DFT results

monoclinic ZrO2 in #14, calcium–nitrogen defect pair (Ca_Zr–N_O), charge +2, spin 1/2, on the O site with 3 Zr at a mean 2.09 Å, about C1 symmetry, nucleus: Zr with 7 O at 2.04 to 2.32 Å, 3.12 Å from the atom with the most spin / PBEsol on HSE06 geometries / C_Q(⁹¹Zr) -36.4 MHz / Voronoi spin population of the atom 0.014 electrons
HfZrO4 in #7, magnesium–yttrium defect pair (Mg_Hf–Y_Hf), polar orthorhombic phase, Hf and Zr in alternate (001) planes, charge 0, spin 1/2, about C1 symmetry, nucleus: Zr with 7 O at 2.06 to 2.27 Å, 2.1 Å from the atom with the most spin / r²SCAN on HSE06 geometries (remark: a lower, rearranged state exists) / C_Q(⁹¹Zr) -43.0 MHz / Voronoi spin population of the atom -0.008 electrons